When chromium in an interstitial position in cubic boron nitride (charge-neutral) is calculated with r2SCAN (remark: rough, as an atom is too loosely held to be harmonic), the on-site force constant of Cr along the softest direction is 58.4 eV/Å², the on-site force constant of Cr along the intermediate principal axis is 65.0 eV/Å² and the maximum principal value of the onsite force-constant tensor Φii of the chromium atom is 65.7 eV/Å².